Calculated properties

Within SCAN, Si2CSn (space group Fmm2) ((010)-plane biaxial strain: +3%, cell clamped out of plane) is found to have a computed bandgap energy of 0.00 eV.

Ag3AuS2 (space group R32) was studied in TPSSh, where its computed bandgap energy equals 1.90 eV.

GeTiO4 (space group Cmmm) (lattice parameters set to GeSiO4 values) was studied in HSE, where its computed bandgap energy equals 3.24 eV.

Within HSE, Zr2N2Te (space group P6_3/mmc) (pressurized to 15 GPa) is found to have a computed bandgap energy of 0.00 eV.

Within GGA-PBEsol, TaNb2P3 (space group Imm2) is found to have a computed bandgap energy of 0.00 eV.

Within HSE, Au9InSb2 (space group P-3m1) is found to have a computed bandgap energy of 0.00 eV.

Zn3Cd2In2S8 (space group F222) (-1.2% isotropic strain within the (001) plane) was studied in HSEsol, where its computed bandgap energy equals 2.32 eV.

RuNiCuAl2 (space group I4mm) (uniaxially strained by +1.2% along [110]) was studied in LAK, where its computed bandgap energy equals 0.00 eV.

Within HSE, wurtzite AlN (space group P63mc) (-1.6% biaxial strain in the (11-20) plane) is found to have a computed bandgap energy of 5.76 eV. In the lab, unstrained AlN (P63mc) shows a band gap of 6.02 eV (298 K, direct).

SrBr3 (space group P-1) was studied in SOGGA11-X, where its computed bandgap energy equals 4.25 eV.

Within GGA-PBEsol, Y3Sc2InN6 (space group P4/mmm) is found to have a computed bandgap energy of 0.16 eV.

Within r2SCAN-L, SrAgIrGe2 (space group I-4m2) is found to have a computed bandgap energy of 0.00 eV.

HfZr2PbO8 (space group I-42m) was studied in HSE, where its computed bandgap energy equals 3.58 eV.

ordered CsK0.25Rb0.75Te (space group P-43m) was studied in HSE, where its computed bandgap energy equals 2.57 eV.

Within HISS, CaF2 (space group Fm-3m) (+1% uniaxial strain along [110]) is found to have a computed bandgap energy of 10.56 eV. In experiments on unstrained CaF2 (Fm-3m), the band gap is 12.0 eV (approximate value).

Within HSE, ordered Ge0.125Si0.875C (space group P-4m2) (lattice parameters set to SnSi7C8 values) is found to have a computed bandgap energy of 2.22 eV.

MgBeZnSe3 (space group P3m1) was studied in r2SCANh, where its computed bandgap energy equals 3.35 eV.

TiSiC2 (space group Pmc2_1) was studied in vdW-DF3-opt2, where its computed bandgap energy equals 0.43 eV.

In3Ga2P2Sb3 (space group C2) (+0.8% biaxial strain in the (010) plane) was studied in GW (G0W0@HSE06), where its computed bandgap energy equals 0.92 eV.

Pb2CdI6 (space group P-31m) (-2.25% isotropic strain within the (0001) plane) was studied in r2SCAN-L, where its computed bandgap energy equals 2.58 eV.

Within LAK, ScSi2TaO8 (space group I-4m2) is found to have a computed bandgap energy of 4.34 eV.

Within HSE, CGe4Si (space group P3m1) is found to have a computed bandgap energy of 0.00 eV.

Within HSE, VIr (space group P2_1/m) is found to have a computed bandgap energy of 0.00 eV.

In2GaAlN4 (space group Pm) was studied in HISS+SOC, where its computed bandgap energy equals 2.41 eV.

Within HSE, ordered Mg0.25Zn0.75SnAs2 (space group P1) is found to have a computed bandgap energy of 0.81 eV.

TiRh2Si (space group Fmmm) was studied in r2SCAN+SOC, where its computed bandgap energy equals 0.00 eV.

Within GGA-PBEsol, spinel CdIn2O4 (space group Fd-3m) (+1.2% biaxial strain in the (111) plane) is found to have a computed bandgap energy of 0.89 eV.

Sr4S3O (space group C2/m) was studied in HSE, where its computed bandgap energy equals 3.17 eV.

Within AM05, Sr4Bi2O (space group I4/mmm) is found to have a computed bandgap energy of 0.79 eV.

Within HSE, C49 titanium disilicide (space group Cmcm) (uniaxially strained by +1.5% along [001]) is found to have a computed bandgap energy of 0.00 eV. In experiments on unstrained TiSi2 (C49, Cmcm), the band gap is 0 eV (metallic, no gap).

Within M06-2X, ordered LiBeP0.5Sb0.5 (space group P4mm) is found to have a computed bandgap energy of 2.99 eV.

Hf2N2S (space group P-3m1) (uniaxially strained by +0.75% along [0001]) was studied in PBE0, where its computed bandgap energy equals 2.44 eV.